Calculated properties

* 2H-MoS2:Cl (P63/mmc, [Cl] = 5.8×10²⁰ cm⁻³, 1.56% of S sites), bulk layered, fixed cell of the undoped crystal (r2SCAN+rVV10), periodic neutral dopants, mirror-only m site, SOC excluded: TASK on r2SCAN+rVV10 geometries (remark: not checked against measurements; another form is close in energy, and other methods may prefer it) doping-induced shift of the lowest sublevel of the split conduction band edge (majority spin) -0.115 eV, spectral weight of the lowest majority-spin level of the split conduction band minimum 10 %, doping-induced shift of the second-lowest sublevel of the split conduction band edge (majority spin) -0.043 eV, share of spectral weight in the second-lowest sublevel of the split CBM, majority spin 46 %, doping-induced shift of the third-lowest level into which the conduction band edge splits, majority spin 0.041 eV, spectral weight of the third-lowest level into which the conduction band edge splits, majority spin 31 %
* As-substituted InGaZnO4 (R3m, 11.1% of the In sublattice, 1.4×10²¹ cm⁻³), non-SOC calculation, crystal with distinct Ga and Zn layers, ordered array of charge-neutral dopants, local symmetry Cs, undoped lattice constants from r2SCAN: LAK on r2SCAN geometries (remark: not checked against measurements; another form is close in energy, and other methods may prefer it; the conduction band edge is ill-defined) change in energy on doping of the lowest level arising from the conduction band edge splitting -1.334 eV, spectral weight (split conduction band edge, lowest level) 27 %, E(2nd-lowest split CBM level, doped) − E_CBM(undoped) 0.411 eV, spectral weight carried by the second-lowest level arising from the conduction-band-edge splitting 70 %
* 2H-phase MoSe2 (P63/mmc) with 6.25% substitution of O for Se (dopant density 2.0×10²¹ cm⁻³), bulk layered structure, periodically repeated neutral impurities, r2SCAN+rVV10 lattice of the pure host, spin-orbit coupling not included: r2SCAN on r2SCAN+rVV10 geometries (remark: not checked against measurements) change in energy on doping of the lowest level arising from the conduction band edge splitting 0.063 eV, spectral weight (split conduction band edge, lowest level) 55 %, E(2nd-lowest split CBM level, doped) − E_CBM(undoped) 0.129 eV, spectral weight carried by the second-lowest level arising from the conduction-band-edge splitting 12 %, doping-induced shift of the third-lowest sublevel of the split conduction band edge 0.260 eV, third-lowest split CB-edge level spectral weight 18 %